Computed values

PBEsol on rescaled r2SCAN geometries run on Ru (P63/mmc), free-standing 0.27 nm thick (11-20) film, 2 atomic layers, 300 K, current along [1-100] (remark: not checked against measurements; functionals differ widely on its moments) finished: ballistic conductance per width = 4.77 G₀/nm, ballistic conductance per cross-sectional area = 1.37 ×10¹⁵ S/m², ratio to the bulk's ballistic conductance per area = 0.968, ratio to the bulk's conductivity (at the same constant relaxation time) = 0.337
rev-vdW-DF2//r2SCAN+rVV10 run on adsorbate-free Si(001)-(2×1) strained biaxially by +1.5% in the surface plane, reaction As (second layer) + Si (top layer) → As (top layer) + Si (second layer) (direct exchange between the top two layers; the two bonded atoms swap places directly, with no adatom or vacancy to help), slab model with a 2.44 nm² lateral cell (remark: not checked against measurements; a bare dimer is flat rather than buckled in some state; its electronic state is in doubt; on this stretched face a flat dimer may be lower) finished: activation barrier = 1.13 eV, reverse barrier = 1.79 eV
r2SCAN+rVV10 run on one W adatom on free-standing monolayer 1H-MoS2 with one Mo replaced by Re (remark: this method missed its lab check; a lower state that displaces an atom of the sheet isn't counted) finished: binding energy (at its deepest site, against the free atom, positive if bound) = 4.63 eV, energy relative to bulk W (at its deepest site) = 3.73 eV, energy relative to an adatom on the pristine sheet (at its deepest site) = -2.70 eV
RPBE on rescaled r2SCAN geometries run on cubic W (No. 229), vacancy-trapped bromine (remark: not checked against measurements; the small cell strains the interstitial, raising its energy) finished: log10 of the vacancies per host atom needed to trap half of the Br (100 °C) = -129.2, log10 of the vacancies per host atom needed to trap half of the Br (400 °C) = -71.9, log10 of the vacancies per host atom needed to trap half of the Br (800 °C) = -45.3
r2SCAN+rVV10 run on wurtzite-phase Ga0.67Sc0.33N (0001) layer between two grounded Ta-terminated TaN (111) contacts, 8 cation planes thick, ordered alloy with zigzag chains of the rarer cation, rock-salt TaN strained to fit the film, single domain, planes counted from the interface that the polarization points away from (remark: not checked against measurements; the electrode is strained by up to 6.5%; an interface reacted) finished: density of states at the Fermi level in cation plane 1 = 0.069 per eV per cation, density of states at the Fermi level in cation plane 2 = 0.0042 per eV per cation, density of states at the Fermi level in cation plane 3 = 0.00038 per eV per cation, density of states at the Fermi level in cation plane 4 = 0.00024 per eV per cation, density of states at the Fermi level in cation plane 5 = 0.0012 per eV per cation, density of states at the Fermi level in cation plane 6 = 0.010 per eV per cation
r2SCAN run on alpha-quartz SiO2 (P3221), F on O's site next to a vacancy of O, in its lowest form at each charge (remark: the supercell may bias an open shell's anisotropy; not checked against measurements) finished: lowest principal value of the elastic dipole (positive if it expands the crystal) (charge 0) = -6.9 eV, middle principal value of the elastic dipole (positive if it expands the crystal) (charge 0) = 0.6 eV, highest principal value of the elastic dipole (positive if it expands the crystal) (charge 0) = 6.9 eV
B2GP-PLYP-D3(BJ)//ωB97X-D3(BJ) run on the gas-phase dissociative ionization e⁻ + SF2Br → SFBr⁺ + F + 2 e⁻ (remark: not checked against measurements) finished: thermochemical threshold energy at 0 K = 11.47 eV
transition-state theory on r2SCAN-D4//PBE0-D3(BJ) run on gas-phase reaction SiH3(CH2tBu) → SiH2 + neopentane (remark: not checked against measurements) finished: log10 of the high-pressure rate constant in s⁻¹ (200 °C) = -16.2, log10 of the high-pressure rate constant in s⁻¹ (300 °C) = -11.0, log10 of the high-pressure rate constant in s⁻¹ (400 °C) = -7.3
DD-PBE0 run on O_i in a-In-Ga-Zn-O (In:Ga:Zn = 1:3:6), at a site where it rests at charge 0 as a peroxide ion, with O bonded to Ga at 1.92 Å, Zn at 2.13 Å, Zn at 2.19 Å, and O bonded to Zn at 2.08 Å, Ga at 2.08 Å (remark: a learned potential made the glass; not checked against measurements, and a related check on crystals missed; one site in one model; includes a lasting rearrangement of the glass) finished: transition level below conduction band (0/-2) = 1.77 eV, transition level above valence band (0/-2) = 1.89 eV
r2SCAN with a full core hole run on Ga2O3 with an amorphous structure, O atom (neighbours Ga at 1.89 Å (which has 5 O), Ga at 1.90 Å (4 O), Ga at 1.93 Å (4 O); 3.84 Å from the defect) at an O vacancy (charge +2; the missing O was bonded to 3 Ga; nearest metals Ga at 1.7 Å, Ga at 2.0 Å, Ga at 2.0 Å, Ga at 3.0 Å and Ga at 3.5 Å) (remark: such values missed their lab check; a learned potential made the glass; includes a lasting rearrangement of the glass) finished: shift of the onset of the O K-edge absorption (relative to the same atom without the defect) = 0.34 eV, shift of the centroid of the O K-edge absorption (relative to the same atom without the defect) = -0.47 eV
harmonic transition-state theory on optB88-vdW//rev-vdW-DF2 run on reaction TiNF3* + H* → TiNF2* + HF* on the N/Ti-terminated TiN(100) surface (remark: the same calculation in rev-vdW-DF2 missed its lab check on barriers; freeing the products takes more than this barrier; a reactant or product has no intact minimum) finished: log10 of the forward rate constant in s⁻¹ (200 °C, per site at unit coverages) = -5.7, log10 of the forward rate constant in s⁻¹ (300 °C, per site at unit coverages) = -2.3, log10 of the forward rate constant in s⁻¹ (400 °C, per site at unit coverages) = 0.0
rev-vdW-DF2 run on reaction Al(C2H5)2* + ScI3* → Al(C2H5)2I* + ScI2* on the Al/Sc-terminated Al3Sc(111) surface (remark: this method missed its lab check; a lower path, on which other bonds change too, may exist) finished: activation barrier from the separately adsorbed reactants = 1.21 eV
r2SCAN+rVV10 run on (3-dimethylaminopropyl)dimethylindium adsorbed on fluorinated bixbyite In2O3(111), with 10.1 F per nm², coverage 0.56 per nm², reacted: split into InC2H6 (on F and O) and C5H12N (on O), 1 In-C and 1 In-N bonds opened (remark: not checked against measurements; electrons probably enter the slab's conduction band, so it's sensitive to the cell and method; one of several forms of this termination; other products may be lower) finished: reactive adsorption energy from the gas (negative if exothermic) = -2.02 eV
HSE06-D3(BJ)//r2SCAN+rVV10 run on AlN(0001) slab in which three of every four top aluminum atoms carry NH2 and the fourth carries NH3, reaction Ru(PhEt)(Et-chd) → Ru(PhEt)* + Et-chd (Ru(PhEt)(Et-chd) = (1-ethyl-1,4-cyclohexadiene)(ethylbenzene)ruthenium), 1.00 nm² of surface per supercell (remark: not checked against measurements; the polar slab has an unscreened field; the product isn't quite the equation's) finished: reaction energy (from the separated reactants to the separated products) = 1.40 eV
ωB97M-V/SMD//B3LYP-D4 run on the fourth intermediate in the aqueous cleavage of the Si-N bond of Si(OSiH3)(NH2)2-NHSiH3 (a cluster model of silicon oxynitride) by water (helped by H3PO4), 3 further explicit waters, etchant at 1 mol/L, associative path; at this point: adduct finished: Si-N Wiberg bond order (bond to the leaving group) = 0.63, intrinsic atomic orbital charge on the central Si = 1.73 e, intrinsic atomic orbital charge on the leaving N = -1.15 e
ωB97M-V//PBE0-D3(BJ) run on the gas-phase reaction CH3NHCH2CH2N(CH3)CH3 → CH3N(CH3)CHCH2 + CH3NH2 (remark: this method missed its lab check on main-group barriers) finished: activation enthalpy at 298 K (one step) = 264.4 kJ/mol
B3LYP-D4/C-PCM run on second transition state in the aqueous oxidation of the Si-H bond of Si(OH)F2-H by HO2⁻, 3 further explicit waters, etchant at 1 mol/L, multistep oxidation; at this point: H-O forms, Si-H breaks, O-O breaks and H transfer finished: Si-H distance (bond to the leaving group) = 1.605 Å, magnitude of the imaginary frequency = 718 cm-1
HSE06 run on 3C-SiC (No. 216), interstitial C (C(i)), 3C polytype, charge +1, spin 1/2, about D2 symmetry, nucleus: C with 4 Si at 1.86 to 1.89 Å, 5.76 Å from the atom with the most spin, mean of 4 alike finished: isotropic ¹³C hyperfine coupling a = 3.69 MHz, axial ¹³C hyperfine coupling b (A∥ = a + 2b) = 0.40 MHz, net spin on the atom (in its Voronoi cell) = 0.004 electrons, net s spin on the atom (in its PAW sphere) = 0.001 electrons, net p spin on the atom (in its PAW sphere) = 0.002 electrons
rev-vdW-DF2//r2SCAN+rVV10 run on amorphous Al2O3 with 7.2 OH/nm², reaction MoCl5 → MoCl4* + Cl* at a full inhibitor layer of pyrrole (bound by pyrrole + OH* → C4H4N* + H2O; 2.7 per nm²), 1.11 nm² of surface per supercell (remark: not checked against measurements; one patch of a glass that a learned potential made; the slab has a lower form) finished: transition-state energy (relative to the separated reactants) = -0.25 eV, activation barrier (from the adsorbed state) = 0.99 eV, shift of the transition-state energy by the inhibitor (inhibited less uninhibited surface, each at its best site) = 1.16 eV, reaction energy (from the separated reactants to the adsorbed products) = -0.59 eV
r2SCAN run on Ge, Br interstitial migration, path: the lowest for long-range travel, charge +1 (remark: this method missed its lab check) finished: migration volume (positive if pressure raises the barrier) = 4.7 Å³, slope of the migration barrier with tensile biaxial strain in the (001) plane (minimum over orientations) = -59 meV/%, slope of the migration barrier with tensile biaxial strain in the (001) plane (maximum over orientations) = 34 meV/%, slope of the migration barrier with tensile strain under uniaxial stress along [110] (minimum over orientations) = -60 meV/%, slope of the migration barrier with tensile strain under uniaxial stress along [110] (maximum over orientations) = 52 meV/%
optB88-vdW//rev-vdW-DF2 run on orthorhombic NbZn16 (No. 63) (remark: not checked against measurements) finished: formation energy = -0.03 eV/atom
PBEsol on r2SCAN geometries run on HfN (Fm-3m), interstitial Mo (remark: not checked against measurements) finished: solution energy (against bulk Mo) = 10.69 eV
optB88-vdW//rev-vdW-DF2 run on Al(CH3)2Br* dissociation into Al(CH3)Br* and CH3* on Mo(111) (remark: this method puts whole depositions too far uphill) finished: reaction energy (each species adsorbed separately) = 0.07 eV
PBE0-D3(BJ)//ωB97X-D3(BJ) run on gas-phase electron–ZrCl3(OSiH3) collision process yielding the ZrCl2(OSiH3)⁺ fragment ion, a neutral Cl atom and 2 free electrons (remark: not checked against measurements) finished: thermochemical threshold energy at 0 K = 12.21 eV
r2SCAN run on amorphous InGaZnO4, O atom (bonded to 2 In and 1 Ga; 3.28 Å from the defect) at interstitial H (charge +1; as a hydroxyl; nearest metals Ga at 2.3 Å, In at 2.6 Å, Ga at 2.6 Å, Zn at 2.7 Å and Ga at 2.9 Å) (remark: not checked against measurements; a learned potential made the glass; without the cell's charged background, about 0.2 eV higher per unit of positive charge; with the core hole its sign may differ) finished: initial-state O 1s binding-energy shift (relative to its element's mean in the defect-free film) = 0.19 eV, initial-state O 1s binding-energy shift (relative to the same atom without the defect) = 0.02 eV
HISS run on an O vacancy near the interface of amorphous Al2O3 on amorphous InGa3Zn2O8, 1.9 Å into the amorphous Al2O3 from interface 1, at a site bonded to 2 Al + 1 Ga (remark: one site in one model; a nearby site is lower; a lower state of another sort isn't counted; a lower structure may be missing; the same calculation in HSE06 missed its lab check) finished: effective correlation energy U (charge +1) = -0.42 eV
HSE06 run on cubic diamond (C), Ti on a lattice site (TiC), charge -1, spin 1/2, about D2d symmetry, nucleus: C with 4 C at 1.54 to 1.56 Å, 2.95 Å from the atom with the most spin, mean of 8 alike finished: isotropic ¹³C hyperfine coupling a = 2.64 MHz, axial ¹³C hyperfine coupling b (A∥ = a + 2b) = 0.68 MHz, net spin on the atom (in its Voronoi cell) = 0.004 electrons
LAK + Landauer transport run on hcp Ru(0001) / 4 atomic planes of CsCl-type RuAl(110) / hcp Ru(0001) junction, stack given from the bottom up, 15/8/15 in-plane cell matching, maximum strain 2.6%, parallel close-packed rows (remark: the same calculation in r2SCAN missed its lab check on sharp joins of pure metals; an idealized interface) finished: specific resistance = 2.30 fΩ m², mean electron reflection probability = 79.3 %, Landauer conductance per area = 0.3457 ×10¹⁵ S/m²
r2SCAN+rVV10 run on wurtzite Al0.67Sc0.33N co-doped with Ca on 4.17% of cation sites and O on 4.17% of anion sites, zero external stress, single Al30Sc16Ca2N46O2 SQS cell, concerted ferroelectric switching via layered hexagonal geometry (remark: this method missed its lab check; real films switch at far lower fields) finished: intrinsic coercive field from the path's steepest slope (forward) = 12.1 MV/cm, intrinsic coercive field from the path's steepest slope (backward) = 13.2 MV/cm
a collision-limit estimate on ωB97M-V//PBE0-D3(BJ) run on gas-phase reaction YCl3(PH3) → YCl3 + PH3 (remark: not checked against measurements) finished: log10 of an upper bound on the high-pressure rate constant in s⁻¹ (200 °C) = 8.1, log10 of an upper bound on the high-pressure rate constant in s⁻¹ (300 °C) = 9.6, log10 of an upper bound on the high-pressure rate constant in s⁻¹ (400 °C) = 10.6
r2SCAN run on a-InGaZnO (In:Ga:Zn = 5:1:6), O atom (bonded to 2 In and 2 Zn; to 2 In and 1 Zn without the defect; 3.62 Å from the defect) at an O vacancy holding one H (charge -1; as H on metal; the missing O was bonded to 1 In, 1 Ga and 2 Zn; nearest metals Zn at 2.0 Å, In at 2.1 Å, Zn at 2.3 Å, Ga at 2.4 Å and Zn at 2.9 Å) (remark: such values missed their lab check; a learned potential made the glass; it may ionize in a larger cell; metals trap two of the electrons, and in HSE06 such forms are almost never as stable as charge +1) finished: quadrupole coupling C_Q of ¹⁷O = -3.14 MHz, field-gradient asymmetry η = 0.52
HSE06 run on monoclinic B4C (No. 8), N interstitial (N(i)) finished: distance from the N atom to its nearest neighbour, B (charge 0) = 1.39 Å, distance from the N atom to its nearest neighbour, B (charge -1) = 1.38 Å